Computed values

1. SrPb$_2$WO$_6$ in I4/m, No. 87: r²SCANh calculated bandgap 2.76 eV
2. CrZn$_2$ in P6/mmm, No. 191: GGA-PBE calculated bandgap 0.00 eV
3. TlSrIO$_6$ in P-6c2, No. 188: an optimally tuned hybrid with spin-orbit coupling calculated bandgap 4.07 eV
4. PI3Cl2 in Pmmn: HSE06 hybrid DFT calculated bandgap 2.42 eV
5. NaSbSe$_2$ in R-3m, No. 166: DD-r²SCANH with spin-orbit coupling calculated bandgap 1.19 eV [observed: NaSbSe2 (Fm-3m): band gap 1.3 eV (298 K, approximate)]
6. Hg$_2$TeI$_2$ in Cc, No. 9: HSE06 hybrid DFT calculated bandgap 2.24 eV
7. Li$_2$ZnSiS$_4$ in Pc, No. 7: DD-r²SCANH with spin-orbit coupling calculated bandgap 5.47 eV [observed: Li2ZnSiS4 (orthorhombic): band gap 3.9 eV]
8. SrHgCl$_4$ in I4$_1$/a, No. 88: HSE06 hybrid DFT calculated bandgap 4.16 eV
9. ThPt2P2 in P4/nmm: r2SCAN meta-GGA calculated bandgap 0.00 eV
10. LiPa$_3$Sb$_5$ in P6$_3$/mcm, No. 193, spin-restricted: r²SCAN+rVV10 calculated bandgap 0.00 eV
11. PbHfN$_2$ in P4/nmm, No. 129: DD-r²SCANH with spin-orbit coupling calculated bandgap 1.17 eV
12. Li$_2$AuF$_5$ in P-1, No. 2: r2SCAN meta-GGA calculated bandgap 2.32 eV
13. HfIrAs in Pnma, No. 62: r2SCAN meta-GGA calculated bandgap 0.00 eV
14. WZ aluminum arsenide: HSE06 hybrid DFT calculated bandgap 2.40 eV [observed: AlAs (F-43m): band gap 2.16 eV (approximate)]
15. Ba$_2$B$_6$O$_{11}$ in Fdd2, No. 43: DD-r²SCANH with spin-orbit coupling calculated bandgap 9.32 eV
16. KLiSnTe$_2$ in Pnma, No. 62: r²SCAN+rVV10 calculated bandgap 0.35 eV
17. AlPS$_4$ (aluminum thiophosphate) in P222, No. 16: HSE06 hybrid DFT calculated bandgap 3.67 eV
18. BaSr$_2$Ag$_3$P$_3$ in P6$_3$/mmc, No. 194: HSE06 hybrid DFT calculated bandgap 0.63 eV
19. RbMnTi$_2$O$_6$ in Immm, No. 71: r2SCAN meta-GGA calculated bandgap 0.66 eV
20. Na$_2$PbS$_2$ in Pbcn, No. 60: HSE06 hybrid DFT calculated bandgap 2.73 eV
21. NiRh$_3$As$_2$ in P-4m2, No. 115: GGA-PBE calculated bandgap 0.00 eV
22. NaC$_4$PO$_3$ in Aem2, No. 39: r²SCAN+rVV10 calculated bandgap 0.00 eV
23. Na$_2$PbP$_4$O$_{12}$ in P4/nbm, No. 125: DD-r²SCANH with spin-orbit coupling calculated bandgap 7.87 eV
24. (PHClF)(PClF$_2$) in P1, No. 1: r2SCAN meta-GGA calculated bandgap 4.10 eV
25. KYBe4N4 in P4/nbm: HSE06 hybrid DFT calculated bandgap 3.35 eV
26. BaGaRuO5 in C2/c: r2SCAN meta-GGA calculated bandgap 1.21 eV
27. sinoite (disilicon dinitride oxide): r²SCAN+rVV10 calculated bandgap 5.61 eV
28. SnS (tin monosulfide) in Cmc2$_1$, No. 36: GW (G0W0 from r²SCAN) calculated bandgap 1.52 eV [observed: SnS (phase not stated): band gap 1.1 eV (indirect, bulk)]
29. Cs$_3$Mo$_2$Br$_9$ in R3m, No. 160: r²SCAN+U calculated bandgap 3.11 eV
30. Ta$_4$Co$_5$Si$_3$ in Amm2, No. 38: r2SCAN meta-GGA calculated bandgap 0.00 eV
31. Hg$_6$S$_3$F$_2$ in Fmm2, No. 42: HSE06 hybrid DFT calculated bandgap 2.17 eV
32. chalcopyrite silver gallium telluride: HSE06 hybrid DFT calculated bandgap 1.18 eV [observed: band gap 1.32 eV (chalcopyrite, direct)]